Simulation summary

Y4O4TeSe [Cmmm] was studied in MACE-MPA-0 (machine-learned potential) (remark: doubtful: the cell and its end members may not have kept one structure), where its enthalpy of mixing ΔH_mix from the I4/mmm end members Y2O2Te and Y2O2Se equals 6.128 meV/atom.